According to DFT-LDA, polar orthorhombic (Pca21) HfO$_{2}$ with La on 6.25% of the cation sites and V on 6.25% of the cation sites (zero stress, single Hf$_{28}$La$_{2}$V$_{2}$O$_{64}$ SQS, single domain, axis 1 ∥ long axis, axis 3 ∥ P (fluorite reference)) (remark: not checked against measurements) has a piezoelectric coefficient e$_{31}$ of -1.68 C m⁻², a piezoelectric coefficient e$_{32}$ of -1.46 C m⁻², a piezoelectric coefficient e$_{15}$ of 0.27 C m⁻² and a piezoelectric coefficient e$_{24}$ of 0.97 C m⁻².